Calculated properties

Task: estimate the r2SCAN+U result for Ruddlesden–Popper O7Sr3V2 (remark: the magnetic order is undecided).
Answer: magnetic moment per atom 0.0 μ_B/atom

Task: estimate the r²SCAN result for MnGaB (Cmmm).
Answer: magnetic moment per atom 0.0 μ_B/atom

Task: estimate the r2SCAN+rVV10 result for As4Ni3Ti2 (P-3m1, #164) (remark: the magnetic order is undecided).
Answer: magnetic moment per atom 0.0 μ_B/atom

Q: What does r2SCAN+U give for Ba2F7Mn (Cc, #9)?
A: The magnetic moment per atom is 0.0 μ_B/atom.

Q: What does vdW-DF-cx give for Zn2NI (Pnma)?
A: The magnetic moment per atom is 0.0 μ_B/atom.

Q: What does r2SCAN+rVV10 give for Br2Co2O (Fddd, #70)?
A: The magnetic moment per atom is 0.0 μ_B/atom.

Q: What does r²SCAN give for CO4Tl4 (P-1, #2)?
A: The magnetic moment per atom is 0.0 μ_B/atom.

Task: estimate the r2SCAN+U result for AlLi2Mn2NiO8 (P21, #4).
Answer: magnetic moment per atom 0.0 μ_B/atom

Q: What does r2SCAN+rVV10 give for Fe3Mn4Sb3 (P-3m1, #164)?
A: The magnetic moment per atom is 2.3 μ_B/atom.

Task: estimate the r²SCAN result for Fe5Hf3Nb2Sb5 (Imm2, #44) (remark: the magnetic order is undecided).
Answer: magnetic moment per atom 0.0 μ_B/atom

Task: estimate the r2SCAN+rVV10 result for MgSn2Sb2 (P-3m1).
Answer: magnetic moment per atom 0.0 μ_B/atom

Q: What does SCAN give for Li6Cu5AuAs2OCl2 (P4/mmm)?
A: The magnetic moment per atom is 0.0 μ_B/atom.